GaCl (gallium monochloride) (space group C2/m), 2D sheet, 4 layers by r2SCAN+D3(BJ) → VBM depth below vacuum 4.84 eV